First-principles data

With DFT-r2SCAN, we obtain for GaZnCu in F$\bar{4}$3m a nearest neighbours (Cu–Ga) of 2.47 Å and a nearest neighbours (Cu–Zn) of 2.47 Å. Calculations on RhIn8Bi2 in Cm with DFT-r2SCAN yield a nearest neighbours (Rh–In) of 2.76 Å, a nearest neighbours (In–In) of 2.86 Å and a nearest neighbours (In–Bi) of 3.10 Å.